| compound | space group | theory | remark | result | measured |
|---|---|---|---|---|---|
| cubic InZr₃B | Pm3̄m, #221 | DFT-PBEsol | - | Voigt-Reuss-Hill Poisson ratio ν_VRH 0.224 | - |
| cubic perovskite CaCsH₃ | - | DFT-HSE06 | - | Voigt-Reuss-Hill Poisson ratio ν_VRH 0.177; aggregate compressional wave velocity VP 4.151 km s⁻¹; polycrystalline transverse sound velocity 2.600 km s⁻¹; Debye characteristic temperature from elastic data 316.0 K | - |
| cubic CuCo₄Se₈ | F4̄3m, #216 | DFT-PBEsol | - | Voigt-Reuss-Hill Poisson ratio ν_VRH 0.367; aggregate compressional wave velocity VP 3.786 km s⁻¹; polycrystalline transverse sound velocity 1.733 km s⁻¹; Debye characteristic temperature from elastic data 222.3 K | - |
| Ba2UMnS6 | Fm-3m | DFT-PBEsol | - | Voigt-Reuss-Hill Poisson ratio ν_VRH 0.305; aggregate compressional wave velocity VP 4.459 km s⁻¹; polycrystalline transverse sound velocity 2.360 km s⁻¹; Debye characteristic temperature from elastic data 273.2 K | - |
| cubic MgSc₃O | Pm3̄m, #221 | DFT-r2SCAN | - | Voigt-Reuss-Hill Poisson ratio ν_VRH 0.200; aggregate compressional wave velocity VP 7.472 km s⁻¹; polycrystalline transverse sound velocity 4.577 km s⁻¹; Debye characteristic temperature from elastic data 574.3 K | - |
| monoclinic WMoS₂Se₂ | P2/m, #10 | rev-vdW-DF2 | - | Voigt-Reuss-Hill Poisson ratio ν_VRH 0.212 | - |
| NaAg3ZrS4 | P-43m | DFT-r2SCAN | doubtful: two programs disagree under PBEsol | Voigt-Reuss-Hill Poisson ratio ν_VRH 0.332; polycrystalline transverse sound velocity 1.785 km s⁻¹; Debye characteristic temperature from elastic data 202.9 K | - |
| cubic AlCa₃O | Pm3̄m, #221 | DFT-PBEsol | - | Voigt-Reuss-Hill Poisson ratio ν_VRH 0.293 | - |
| trigonal Be₈SeO₇ | P3m1, #156 | DFT-PBEsol | - | Voigt-Reuss-Hill Poisson ratio ν_VRH 0.237; aggregate compressional wave velocity VP 9.843 km s⁻¹; polycrystalline transverse sound velocity 5.778 km s⁻¹; Debye characteristic temperature from elastic data 954.0 K | - |
| cubic CuMo₃ | Pm3̄n, #223 | AM05 | - | Voigt-Reuss-Hill Poisson ratio ν_VRH 0.319; aggregate compressional wave velocity VP 6.304 km s⁻¹; polycrystalline transverse sound velocity 3.247 km s⁻¹; Debye characteristic temperature from elastic data 445.5 K | - |
| A15 Mo₃Si | - | DFT-HSE06 | - | Voigt-Reuss-Hill Poisson ratio ν_VRH 0.272; aggregate compressional wave velocity VP 7.224 km s⁻¹; polycrystalline transverse sound velocity 4.041 km s⁻¹; Debye characteristic temperature from elastic data 551.2 K | Debye temperature 450 K |
| cubic TiBa₆O₈ | Fm3̄m, #225 | SevenNet-l3i5+D3(BJ) (machine-learned potential) | - | Voigt-Reuss-Hill Poisson ratio ν_VRH 0.267; aggregate compressional wave velocity VP 4.934 km s⁻¹; polycrystalline transverse sound velocity 2.780 km s⁻¹; Debye characteristic temperature from elastic data 336.1 K | - |
| ZrTiNb2Mn8 | P3m1 | DFT-r2SCAN | - | Voigt-Reuss-Hill Poisson ratio ν_VRH 0.414; aggregate compressional wave velocity VP 6.089 km s⁻¹; polycrystalline transverse sound velocity 2.335 km s⁻¹; Debye characteristic temperature from elastic data 334.8 K | - |
| Sr8N4O | F-43m | vdW-DF-cx | - | Voigt-Reuss-Hill Poisson ratio ν_VRH 0.338; aggregate compressional wave velocity VP 4.155 km s⁻¹; polycrystalline transverse sound velocity 2.055 km s⁻¹; Debye characteristic temperature from elastic data 236.2 K | - |
| orthorhombic Fe₄La₂AsPN₂ | Amm2, #38 | DFT-PBEsol | doubtful: it relaxed to a cell whose proportions differ from the given one's by over 8% | Voigt-Reuss-Hill Poisson ratio ν_VRH 0.264; aggregate compressional wave velocity VP 6.112 km s⁻¹; polycrystalline transverse sound velocity 3.462 km s⁻¹; Debye characteristic temperature from elastic data 481.1 K | - |
| Cr3Si-type PtTi₃ | - | HSE03 | - | Voigt-Reuss-Hill Poisson ratio ν_VRH 0.366; aggregate compressional wave velocity VP 5.210 km s⁻¹; polycrystalline transverse sound velocity 2.396 km s⁻¹; Debye characteristic temperature from elastic data 320.6 K | - |
| Be3HgTe4 | P-43m | DFT-PBEsol | - | Voigt-Reuss-Hill Poisson ratio ν_VRH 0.281; aggregate compressional wave velocity VP 3.889 km s⁻¹; polycrystalline transverse sound velocity 2.147 km s⁻¹; Debye characteristic temperature from elastic data 243.9 K | - |
| cubic Tl₂PdCl₆ | Fm3̄m, #225 | optB88-vdW | - | Voigt-Reuss-Hill Poisson ratio ν_VRH 0.309; aggregate compressional wave velocity VP 2.649 km s⁻¹; polycrystalline transverse sound velocity 1.392 km s⁻¹; Debye characteristic temperature from elastic data 156.3 K | - |
| cubic ZnCoZrSc | F4̄3m, #216 | HSE12s | - | Voigt-Reuss-Hill Poisson ratio ν_VRH 0.340 | - |
| cubic Ir₂In₂O₇ | Fd3̄m, #227 | DFT-PBEsol | - | Voigt-Reuss-Hill Poisson ratio ν_VRH 0.304; aggregate compressional wave velocity VP 5.828 km s⁻¹; polycrystalline transverse sound velocity 3.093 km s⁻¹; Debye characteristic temperature from elastic data 457.4 K | - |
| cubic Al₃MnBa | Pm3̄m, #221 | DFT-PBEsol | - | Voigt-Reuss-Hill Poisson ratio ν_VRH 0.219; aggregate compressional wave velocity VP 5.699 km s⁻¹; polycrystalline transverse sound velocity 3.418 km s⁻¹; Debye characteristic temperature from elastic data 408.3 K | - |
| Mo | Im-3m | DFT-HSE06 | - | Voigt-Reuss-Hill Poisson ratio ν_VRH 0.291; aggregate compressional wave velocity VP 6.788 km s⁻¹; polycrystalline transverse sound velocity 3.683 km s⁻¹; Debye characteristic temperature from elastic data 491.6 K | Poisson's ratio 0.32 (isotropic), longitudinal speed of sound 6.3 km/s, transverse speed of sound 3.41 km/s (bcc, at 2.25 MHz), Debye temperature 460 K (bcc) |
| cubic MnK₂H₆ | Fm3̄m, #225 | DFT-PBEsol | - | Voigt-Reuss-Hill Poisson ratio ν_VRH 0.266; aggregate compressional wave velocity VP 4.017 km s⁻¹; polycrystalline transverse sound velocity 2.267 km s⁻¹; Debye characteristic temperature from elastic data 307.2 K | - |
| Sr3AlO | Pm-3m | vdW-DF-cx | - | Voigt-Reuss-Hill Poisson ratio ν_VRH 0.249; aggregate compressional wave velocity VP 4.530 km s⁻¹; polycrystalline transverse sound velocity 2.618 km s⁻¹; Debye characteristic temperature from elastic data 288.5 K | - |